DFT results

ZnInGaO4 (R3m), P on Ga's site, ordered model, charge +2
functional: r2SCAN
P self-force constant along the softest principal axis: 17.8 eV/Å²
on-site force constant of P along the intermediate principal axis: 50.9 eV/Å²
P self-force constant along the stiffest principal axis: 50.9 eV/Å²